Calculations on CsBSe₃ (P2₁/c) with DFT (PBE) yield a formation energy of -0.59 eV per atom.
With DFT (PBEsol), we obtain for a sheet of Sb2OS2 a formation energy of -0.58 eV per atom.